## trigonal Rb$_2$PdC$_2$ in P$\bar{3}$m1
DFT (r2SCAN) results
remark: doubtful: it includes the strain energy of another functional's geometry
energy of formation: -0.1 eV per atom

## monoclinic Ga$_4$Al$_2$P$_3$Sb$_3$ in Cm
SCAN results
remark: doubtful: it includes the strain energy of another functional's geometry
energy of formation: -0.3 eV per atom

## orthorhombic Ta$_2$NbSi$_6$ in C222
DFT (PBEsol) results
remark: doubtful: it includes the strain energy of another functional's geometry
energy of formation: -0.6 eV per atom

## Cs2AgInCl4F2 in I4/mmm, tetragonal
DFT (PBEsol) results
energy of formation: -1.7 eV per atom

## Ge4SSe3 in Pmc21, sheet, 1 layer
PET-MAD-S 1.6 (machine-learned potential) results
remark: doubtful: it includes the strain energy of another functional's geometry
energy of formation: -0.1 eV per atom

## orthorhombic PdNiSi$_2$ in Pmn2$_1$
revPBE results
remark: doubtful: it includes the strain energy of another functional's geometry
energy of formation: -0.4 eV per atom

## beta-InSe
PBEsol+D3 results
energy of formation: -0.5 eV per atom
experiment: InSe (rhombohedral, R3m): formation enthalpy = -118 kJ/mol (298 K)

## triclinic Li$_3$Ga$_2$AlS$_3$O$_3$ in P1
DFT (PBEsol) results
energy of formation: -1.6 eV per atom

## orthorhombic Sb$_2$S$_3$ in Pnma, two-dimensional crystal, layer number N = 1
PBE+D3(BJ) results
energy of formation: -0.3 eV per atom

## rhombohedral MgZn$_4$S$_3$Se$_2$ in R3m
DFT (PBE) results
energy of formation: -0.9 eV per atom

## trigonal SnSSe in P3m1
DFT (LDA) results
energy of formation: -0.4 eV per atom

## hexagonal WN in P6$_3$/mmc
PET-MAD-S 1.6 (machine-learned potential) results
energy of formation: -0.3 eV per atom
experiment: WN (δ, WC-type, P-6m2): formation enthalpy = -24.5 kJ/mol, or -0.127 eV/atom (298 K)